formula, symmetry, system, functional, remark, compression modulus [GPa]
Zr3Ir2RhGa3, P-62m, -, PET-MAD-S 1.6 (machine-learned potential), doubtful: it relaxed to a cell whose proportions differ from the given one's by over 8%, 160
Ga3Rh4Sc, R-3m, -, DFT (PBEsol), -, 198
BaBrSbSr, R3m, -, DFT (PBEsol), -, 24
Hf3Zr3NiSb2, P-62m, -, PET-OMat-S (machine-learned potential), -, 118
KN2V, Fd-3m, -, PET-OMat-S+D3(BJ) (machine-learned potential), -, 108
Sn3Y, Cmcm, 2 GPa, DFT (r2SCAN), -, 70
Sr4Se3, R-3m, -, hybrid DFT (HSE06), -, 33
Mg2ScWO6, C2/m, -, SevenNet-0 (machine-learned potential), -, 157
AgIn2Pt3, P4/mmm, -, DFT (PBEsol), -, 173
Ru3Ga, Pm-3m, -, DFT (PBEsol), -, 269
As4CaSr2Tl2, C2/m, -, PET-MAD-S 1.6 (machine-learned potential), -, 42
BHf2Mn6, Fm-3m, -, PET-OMat-S (machine-learned potential), -, 135
AgINi2O6, R3, -, DFT (PBEsol), not the ground state, 140
Pd6TaZn, P4/mmm, -, hybrid DFT (HSE06), -, 182
Ti4VGe3, I4/mcm, -, PET-OMAD-S (machine-learned potential), -, 141
C5H8Cl8V2O5, P21/c, -, r²SCAN+D3(BJ), -, 10
Ru2Cu3, R-3m, -, PET-OMat-S (machine-learned potential), -, 178
Al2OY6, Fm-3m, -, DFT (r2SCAN), -, 66
CaCl3In, R3m, -, hybrid DFT (HSE06), -, 21
ordered ZnSe0.2Te0.8, I-4, -, Stillinger-Weber (force field), -, 62
CrMo4Si3, I4/mcm, -, MACE-MPA-0 (machine-learned potential), -, 264
ClF3PdRb2, Amm2, -, DFT (r2SCAN), -, 21
Al3Fe2Hf3Rh, P-62m, -, MACE-MPA-0 (machine-learned potential), -, 130
Heusler AgAuZn2, -, -, DFT (r2SCAN), -, 122
Bi2PdU, P4/nmm, -, PET-OMat-S (machine-learned potential), -, 66
Co6Cu5Ga, Cmmm, -, MACE-MPA-0 (machine-learned potential), -, 159
Hg7MgS5Se3, P3m1, -, SevenNet-0 (machine-learned potential), -, 46
RhSc2V3, R-3m, -, DFT (PBEsol), -, 145
AlCo2GaIr4, P4/mmm, -, MACE-MPA-0 (machine-learned potential), -, 259
Cd4STe3, P3m1, -, PET-OMat-S (machine-learned potential), -, 37
La2TiZnAs2O2, P-4m2, -, hybrid DFT (HSE06), -, 82
Co2NiRu2, I4mm, -, DFT (r2SCAN), doubtful, 217